DFT results

(2×1)-reconstructed Ge(100) surface with each dimer atom capped by a single H, band of the antisymmetric C-H stretch of CH3 bonded to Si (6 modes per cell) at the reacting site after the step Ge-H* + SiMe3(NMe2) → Ge-SiMe3* + HNMe2, 1.3 nm² cell by rev-vdW-DF2 (remark: the product may have lower forms) => mean harmonic wavenumber weighted by IR intensity 3008 cm^-1
Si(110) surface with all other sites capped by H, band of the Si-H stretch of SiH bonded to three Si (one mode per cell) at the reacting site after the step SiH4(g) → SiH3* + H* (at two bonded surface atoms (bare Si and bare Si)), 1.3 nm² cell by rev-vdW-DF2 (remark: the product may have lower forms) => harmonic frequency ω 2064 cm^-1
beta-trisilicon tetranitride, Mg substitutional on Si paired with a vacancy on the N sublattice (Mg_Si–V_N), charge -1, Cs symmetry, local vibrational mode: the 2nd highest of 2, mostly of atoms other than the defect's Mg by DFT-r2SCAN (remark: may lie within the host's longitudinal optical band) => harmonic frequency ω 1179 cm^-1
α-cristobalite SiO2(101) surface with 4.9 single silanol groups per nm², gain peak (mostly the O-H stretch of OH bonded to Hf and Si) in the infrared difference spectrum (after less before, reacting groups only, field normal to the surface, 20 cm-1 line width) of the step O-H* + Hf(OMe)4 → O-Hf(OMe)3* + MeOH, 1.6 nm² cell by r²SCAN+rVV10 (remark: such values missed their lab check in r2SCAN+rVV10; the product may have lower forms) => harmonic frequency ω 3676 cm^-1
sapphire (aluminum(III) oxide), Zr substitutional on Al paired with a H interstitial defect (Zr_Al–H_i), charge 0, C3 symmetry, local vibrational mode: the highest of 2, mainly a stretch of Zr-H by RPBE at r²SCAN's lattice => harmonic frequency ω 2283 cm^-1
baddeleyite-type hafnium(IV) oxide, Si substitutional on Hf paired with a N interstitial defect (Si_Hf–N_i), charge +1, C1 symmetry, local vibrational mode: the highest of 4 by HSE06 at r²SCAN's lattice (remark: its lab check passed, but had no case like this) => harmonic frequency ω 1085 cm^-1
wurtzite gallium mononitride (space group P63mc), Si substitutional on Ga (Si_Ga), charge +1, C3v symmetry, local vibrational mode: the 5th highest of 5, in a phonon gap by DFT-r2SCAN (remark: its lab check passed, but had no case like this) => harmonic frequency ω 393 cm^-1, wavenumber ν̃ in the harmonic approximation (Si-30 replacing Si-28 on the defect's Si site) 388 cm^-1, harmonic vibrational frequency with one ¹⁴N atom 1.79 Å from the defect's Si replaced by ¹⁵N 391 cm^-1
gaseous InFBr, name: bromofluoroindium by ωB97X-D3(BJ) => harmonic vibrational wavenumber (mode 1 of 3, in increasing order) 98 cm^-1, harmonic vibrational wavenumber (mode 2 of 3, in increasing order) 251 cm^-1, harmonic vibrational wavenumber (mode 3 of 3, in increasing order) 570 cm^-1
gaseous FeOF⁺, quintet, cation of: fluorooxoiron by ωB97X-D3(BJ) (remark: a ground state's spin is unsure) => harmonic vibrational wavenumber (mode 1 of 3, in increasing order) 229 cm^-1, harmonic vibrational wavenumber (mode 2 of 3, in increasing order) 805 cm^-1, harmonic vibrational wavenumber (mode 3 of 3, in increasing order) 928 cm^-1
AlN(10-10) with 1 ML NH2 atop surface Al and 1 ML H atop surface N (one per site), band of the N-H stretch of NH bonded to Al and Mo (one mode per cell) at the reacting site after the step N-H* + MoO2Cl2 → N-MoO2Cl* + HCl, 0.9 nm² cell by rev-vdW-DF2 (remark: the product may have lower forms) => harmonic frequency ω 3307 cm^-1
bixbyite diindium trioxide, F interstitial defect paired with a H interstitial defect (F_i–H_i), charge 0, C1 symmetry, local vibrational mode: the 3rd highest of 6, a bend or wag of H across its bond to O by PBEsol at r²SCAN's lattice => harmonic frequency ω 877 cm^-1
Ru(0001), with a quarter layer of O in hcp hollows (2×2), band of the antisymmetric Ru-O stretch of O bonded to three Ru (8 modes per cell), 1.0 nm² cell by DFT-PBEsol (remark: such values missed their lab check in r2SCAN+rVV10) => mean harmonic wavenumber weighted by IR intensity 419 cm^-1